{"compound": "4-layer stack of InSe in AbbA BccB CaaC AbbA stacking", "system": "anions in capital letters, lowest plane first, field D/ε0 applied along the stacking axis, positive bottom to top, atoms not allowed to move, steps give the vacuum over the slab relative to that under it, omitting the drop the field alone would produce", "method": "rev-vdW-DF2", "remark": "not checked against measurements", "potential step ΔV under a vertical field of -2 V/nm [mV]": -6033.4, "potential step ΔV under a vertical field of -1 V/nm [mV]": -3022.4, "potential step ΔV under a vertical field of -0.4 V/nm [mV]": -1221.2, "potential step ΔV under a vertical field of 0 V/nm [mV]": -20.2, "potential step ΔV under a vertical field of 0.4 V/nm [mV]": 1180.8, "potential step ΔV under a vertical field of 1 V/nm [mV]": 2982.8}
{"compound": "3-layer stack of H-MoTe2 in AbA BcB AbA stacking", "system": "anions in capital letters, lowest plane first, field D/ε0 applied along the stacking axis, positive bottom to top, atoms not allowed to move, steps give the vacuum over the slab relative to that under it, omitting the drop the field alone would produce", "method": "r²SCAN+rVV10", "remark": "not checked against measurements", "potential step ΔV under a vertical field of -2 V/nm [mV]": -3777.2, "potential step ΔV under a vertical field of -1 V/nm [mV]": -1888.2, "potential step ΔV under a vertical field of -0.4 V/nm [mV]": -755.4, "potential step ΔV under a vertical field of 0 V/nm [mV]": 0.0, "potential step ΔV under a vertical field of 0.4 V/nm [mV]": 755.4, "potential step ΔV under a vertical field of 1 V/nm [mV]": 1888.2}
{"compound": "AbA BcB-stacked Janus bilayer MoSSe (Se-Mo-S/S-Mo-Se)", "system": "anions in capital letters, lowest plane first, field D/ε0 applied along the stacking axis, positive bottom to top, atoms not allowed to move, steps give the vacuum over the slab relative to that under it, omitting the drop the field alone would produce", "method": "rev-vdW-DF2", "remark": "not checked against measurements", "potential step ΔV under a vertical field of -2 V/nm [mV]": -2261.9, "potential step ΔV under a vertical field of -1 V/nm [mV]": -1168.5, "potential step ΔV under a vertical field of -0.4 V/nm [mV]": -513.0, "potential step ΔV under a vertical field of 0 V/nm [mV]": -75.6, "potential step ΔV under a vertical field of 0.4 V/nm [mV]": 361.7, "potential step ΔV under a vertical field of 1 V/nm [mV]": 1017.2}
{"compound": "3-layer MoS2 slab with the stacking sequence AbA BcB AbA", "system": "anions in capital letters, lowest plane first, field D/ε0 applied along the stacking axis, positive bottom to top, atoms not allowed to move, steps give the vacuum over the slab relative to that under it, omitting the drop the field alone would produce", "method": "HSE06 on r²SCAN+rVV10 geometries", "remark": "not checked against measurements", "potential step ΔV under a vertical field of -2 V/nm [mV]": -3041.3, "potential step ΔV under a vertical field of 0 V/nm [mV]": 0.0, "potential step ΔV under a vertical field of 2 V/nm [mV]": 3041.3}
{"compound": "antiparallel WS2-on-MoS2 heterobilayer with AbA CbC stacking", "system": "sites lettered from the bottom, anions in capitals, strained to a common lattice, in an applied vertical field D/ε0, positive upward, atoms held fixed, steps are vacuum above minus below, without the applied field's own drop", "method": "r²SCAN+rVV10", "remark": "not checked against measurements", "potential step ΔV under a vertical field of -2 V/nm [mV]": -2009.9, "potential step ΔV under a vertical field of -1 V/nm [mV]": -990.1, "potential step ΔV under a vertical field of -0.4 V/nm [mV]": -378.3, "potential step ΔV under a vertical field of 0 V/nm [mV]": 29.6, "potential step ΔV under a vertical field of 0.4 V/nm [mV]": 437.4, "potential step ΔV under a vertical field of 1 V/nm [mV]": 1049.6}
{"compound": "4L MoSe2 (AbA/BcB/CaC/AbA)", "system": "anions in capital letters, lowest plane first, field D/ε0 applied along the stacking axis, positive bottom to top, atoms not allowed to move, steps give the vacuum over the slab relative to that under it, omitting the drop the field alone would produce", "method": "LDA", "remark": "not checked against measurements", "potential step ΔV under a vertical field of -2 V/nm [mV]": -4726.4, "potential step ΔV under a vertical field of -1 V/nm [mV]": -2467.5, "potential step ΔV under a vertical field of -0.4 V/nm [mV]": -1111.9, "potential step ΔV under a vertical field of 0 V/nm [mV]": -208.0, "potential step ΔV under a vertical field of 0.4 V/nm [mV]": 696.0, "potential step ΔV under a vertical field of 1 V/nm [mV]": 2051.6}
{"compound": "4L WS2 (AbA/BcB/AbA/BcB)", "system": "anions in capital letters, lowest plane first, field D/ε0 applied along the stacking axis, positive bottom to top, atoms not allowed to move, steps give the vacuum over the slab relative to that under it, omitting the drop the field alone would produce", "method": "rev-vdW-DF2", "remark": "not checked against measurements", "potential step ΔV under a vertical field of -2 V/nm [mV]": -4220.9, "potential step ΔV under a vertical field of -1 V/nm [mV]": -2141.0, "potential step ΔV under a vertical field of -0.4 V/nm [mV]": -893.0, "potential step ΔV under a vertical field of 0 V/nm [mV]": -60.9, "potential step ΔV under a vertical field of 0.4 V/nm [mV]": 771.1, "potential step ΔV under a vertical field of 1 V/nm [mV]": 2019.1}